- polar orthorhombic (Pca21) ZrO2 with Sc on 6.25% of the cation sites and compensating vacancies on 1.56% of the O sites, (111) film at -1% biaxial strain, one quasi-random Zr30Sc2O63 cell, lowest unconstrained path found for polarization reversal in 32 formula units: DFT-PBEsol (remark: not checked against measurements; its saddle is one of uniform reversal) switching barrier 24.4 meV per formula unit
- polar orthorhombic (Pca21) Hf0.5Zr0.5O2 with Cr on 6.25% of the cation sites and compensating vacancies on 1.56% of the O sites, stress-free, one quasi-random Hf15Zr15Cr2O63 cell, lowest unconstrained path found for polarization reversal in 32 formula units: DFT (LDA) (remark: not checked against measurements; the saddle is unconfirmed) switching barrier 36.4 meV per formula unit
- polar orthorhombic ZrO2 (space group Pca2₁), (001) thin film, -1% biaxial misfit strain, collective polarization reversal with O²⁻ moving across the cation layers, via space group Pbcm: DFT-PBEsol (remark: not checked against measurements) switching barrier 135.0 meV per formula unit, spontaneous polarization (half the charge switched along c) 65.4 μC/cm²
- In,Ta-codoped polar orthorhombic HfO2 (Pca2₁) with 6.25% In and 6.25% Ta on the cation sites, zero stress, one Hf28In2Ta2O64 SQS supercell, best unconstrained minimum-energy path found for switching 32 f.u.: HSE06 on r²SCAN+rVV10 geometries (remark: not checked against measurements) switching barrier 67.7 meV per formula unit
- polar orthorhombic HfO2 (space group 29) with cation-site Sr at 3.12% and compensating O vacancies on 1.56% of the O sublattice, (001)-oriented film at -3% epitaxial strain, biaxial, one Hf31SrO63 special quasirandom structure, uniform switching through the t-phase: r²SCAN+rVV10 (remark: not checked against measurements) switching barrier 74.8 meV per formula unit, energy of the reversed state relative to the start, with the dopants left in place 42.9 meV per formula unit, spontaneous polarization (half the charge switched along c) 56.8 μC/cm²
- wurtzite GaN containing 41.7 at.% scandium relative to total cations, (0001) film biaxially strained by +1%, one Ga28Sc20N48 SQS, P reversal in 48 f.u., lowest path found, path unconstrained: DFT-PBEsol (remark: not checked against measurements) switching barrier 65.3 meV per formula unit
- wurtzite Al0.67Sc0.33N with Mg on 6.25% of the cation sites and compensating vacancies on 2.08% of the N sites, zero stress, single Al29Sc16Mg3N47 SQS, homogeneous polarization switching via the nonpolar h-BN-like phase: HSE06 on r²SCAN+rVV10 geometries (remark: not checked against measurements) switching barrier 76.0 meV per formula unit
- Gd,Nb-codoped polar orthorhombic HfO2 (Pca2₁) with 12.5% Gd and 12.5% Nb on the cation sites, unstressed, a single quasi-random Hf24Gd4Nb4O64 supercell, uniform P reversal in which polar and spacer layers trade places: r²SCAN+rVV10 (remark: not checked against measurements) switching barrier 43.0 meV per formula unit, energy of the reversed state relative to the start, with the dopants left in place -8.4 meV per formula unit, spontaneous polarization (half the charge switched along c) 52.6 μC/cm²